Computed values

At the r2SCAN level, cubic intermetallic Ti₃Sn (Pm-3m) shows a DOS within ~0.2 eV of EF of 1.226 states/eV per atom, a mean Fermi velocity ⟨vF⟩ of 2.040 10⁵ m/s, a G_VRH of 49.99 GPa, a Young's modulus (Voigt–Reuss–Hill average) of 131.8 GPa, a second-order elastic constant C11 of 144.7 GPa and a second-order elastic constant C12 of 109.5 GPa.

At the r2SCAN level, Rb2PdNiH6 (P-3m1) (on the lattice of K2PdNiH6) shows a G_VRH of 16.25 GPa, a Young's modulus (Voigt–Reuss–Hill average) of 43.05 GPa, a second-order elastic constant C11 of 53.95 GPa, a second-order elastic constant C12 of 28.32 GPa and a second-order elastic constant C13 of 14.99 GPa.

At the PBEsol+D3(BJ) level, monoclinic Al₂SeSCl₂ (Pm) (uniaxial strain ε = +2.4% along [010]) shows a strong-absorption onset (α = 10 μm⁻¹) of 4.185 eV, an optical reflectivity at a wavelength of 589 nm of 15.31 %, a refractive index at a wavelength of 589 nm of 2.286, an extinction coefficient κ (λ = 589 nm) of 0.000, a refractive index at a wavelength of 193 nm of 1.984 and an extinction coefficient κ (λ = 193 nm) of 1.574.

At the rMS-RPBEl level, tetragonal intermetallic Pd₄Ag₂ZnHg (P4/mmm) shows a mean atomic volume of 15.9 Å3/atom.